First-principles data

Crystal; System; Method; Remark; Ground-state QTAIM charge of Ru [e]; Bader charge of Ru with the core hole (hole charge included) [e]
Ru(0001)-p(2×2)-O (θ = 1/4, hcp sites); "surface Ru atom (bonded to 9 Ru, and to O and C of the adsorbate; 1.2 Å below the adsorbate-free surface's top heavy atom; one of 2 alike) beside the adsorbed product of the step Ru(dmbd)(CO)3 → Ru(dmbd)(CO)2* + CO* (dmbd = 2,3-dimethylbutadiene), surface coverage 0.99 nm⁻²"; r²SCAN on r²SCAN+rVV10 geometries; the product may have lower forms; 0.18; -0.13